First-principles data

Task: estimate the rev-vdW-DF2 result for a sheet of HfTaSe4 (P2/m) (2 layers).
Answer: vacuum work function 5.04 eV

Q: What does vdW-DF2 give for the (11-20) surface of KCaCO3F (P-6m2) (12.9 Å film)?
A: The electron affinity χ is 2.04 eV.

Task: estimate the PBE+D3(BJ) result for the 3C-silicon carbide(110) surface (F4̄3m) (7.7 Å film, hydrogen-capped).
Answer: electron affinity χ 3.07 eV

Task: estimate the DFT (PBEsol) result for the tetragonal Ru₃Ta₂Ti(101) surface (P4/mmm) (5.8 Å film).
Answer: vacuum work function 4.15 eV

Q: What does DFT (r2SCAN) give for the α-NaFeO2-type potassium bismuth sulfide(112̄0) surface (8.3 Å film)?
A: The electron affinity χ is 2.17 eV.

Q: What does revPBE give for auricupride (AuCu₃)?
A: The calculated electronic band gap is 0.00 eV.
Measurements on it find a band gap of 0 eV (a metal, no gap).

Task: estimate the DFT (PBEsol) result for the tetragonal InN₅Sc₂Y₂(110) surface (I4mm) (4.7 Å film).
Answer: ionization potential 3.21 eV

Q: What does DFT (PBEsol) give for rhombohedral InO₄ScZn (R3m)?
A: The K0 is 156 GPa.